DFT results

[r2SCAN on HSE06 geometries] alpha-aluminum(III) oxide, defect pair of La at the Al position and C at the Al position, charge +2, spin 1/2, about C1 symmetry, nucleus: Al with 6 O at 1.84 to 1.97 Å, 3.75 Å from the atom with the most spin: Voronoi spin population of the atom = 0.013 electrons
[r²SCAN] β-gallium sesquioxide, Ta at the Ga position, 6-fold O-coordinated Ga site, mean distance 2.00 Å, total magnetic moment 0 μB for q = +2 and 1 μB for q = +1 (remark: one charge would lose its carrier to a band; from an extrapolated curve; such barriers missed their lab check, and real ones can be far lower): Eb,n (classical, CC diagram, q = +2 before capture) = 0.22 eV, Marcus barrier for electron capture in charge state +2 = 0.23 eV
[r²SCAN] Sn-segregated Mo(110)/3C-SiC(111) coincidence interface, Si-terminated, site of lowest segregation energy, one solute atom per 0.84 nm², near-coincidence match of 6:5 surface cells, in-plane rotation 19.5°, misfit accommodated by straining SiC 2.3% and 0.2% (remark: an idealized interface, with no sites tried inside the SiC): d_min(Sn-Mo) at the Sn solute = 2.73 Å, Bader partial charge of the Sn impurity atom = -0.24 e, m_Hirshfeld of the Sn solute = 0.00 Bohr magnetons, Voronoi cell volume of the Sn solute = 16.9 Å^3
[PBEsol] rutile (100) TiO₂/ZrO₂ SL, space group P2, 7 then 1 cation planes repeated, stress-free, crystal axes of the rutile prototype (remark: not checked against measurements; the rutile cell can't hold a distortion that may lower it; functionals disagree on whether it's polar; the cell is polar, so this may be a frozen ferroelectric's response; undoped rutile TiO2 comes out much too soft): ionic polarization calculated from formal charges = 16.9 μC cm⁻²
[r2SCAN ΔSCF on r2SCAN+rVV10 geometries] clean GaAs(110), surface As atom (bonded to 3 Ga, and to B of the adsorbate; 0.3 Å below the adsorbate-free surface's top heavy atom) beside intact adsorbed BCl3, surface coverage 0.74 nm⁻² (remark: its lab check passed, but had no case like this): As 3d5/2 binding energy shift relative to the substrate peak = 0.48 eV, initial-state contribution to the As 3d5/2 core-level shift relative to the substrate peak = 0.28 eV, final-state contribution to the As 3d5/2 core-level shift relative to the substrate peak = 0.20 eV
[PBEsol on HSE06 geometries] nitrided SiO₂/Si₀.₇₅Ge₀.₂₅(110) (strained to Si), N dangling bond (backed by two Si) with O in place of the N (charge 0; 0.1 Å into the amorphous SiO2 from the interface; nearest its centre are O at 0.0 Å, Si at 1.6 Å and Si at 1.6 Å) in a stack (remark: atoms' shifts narrowly missed their lab check; one small model of the interface): mean initial-state Si 2p core-electron binding energy shift (ΔCEBE) induced by the defect on 2 atoms lying 3.1 Å from its centre = 0.04 eV, defect-induced initial-state O 1s CLS of a single atom at 3.4 Å from the centre of the defect = -0.09 eV, defect-induced initial-state Si 2p CLS of a single atom at 3.4 Å from the centre of the defect = 0.04 eV, mean initial-state Si 2p core-electron binding energy shift (ΔCEBE) induced by the defect on 2 atoms lying 3.6 Å from its centre = 0.02 eV, defect-induced initial-state O 1s CLS of a single atom at 3.6 Å from the centre of the defect = 0.03 eV, defect-induced initial-state Si 2p CLS of a single atom at 3.8 Å from the centre of the defect = -0.16 eV
[r2SCAN+rVV10] clean 2×1-reconstructed Si(001) surface, band of the antisymmetric deformation of SiH3 bonded to Ge (2 modes per cell) at the reacting site after the step SiH4(g) → SiH3* + H* (at neighbouring atoms of two dimers in one row (bare Si and bare Ge)), A_cell = 2.4 nm² (remark: not checked against measurements; the product may have lower forms): integrated IR absorption intensity per cell, polarised along the surface normal = 1.6 km/mol
[RPBE on r2SCAN geometries] MoN (molybdenum mononitride) (#62), Au at the Mo position, chemical-potential range limited by precipitation of the pure elements or by vacancies forming spontaneously, without other compounds as competing phases (remark: not checked against measurements; the perfect host can distort, which makes this less sure): heat of solution of bulk gold at the Mo-rich limit = 4.60 eV, heat of solution of bulk gold at the N-rich limit = 4.16 eV